La2VO5 (space group P21/c); r²SCAN+U; density 5.51 g/cm3; energy relative to competing phases 29 meV atom⁻¹
ScRhTe3 (space group P-31c, No. 163), spin-paired calculation; r²SCAN+rVV10; average volume per atom 27.3 Å3/atom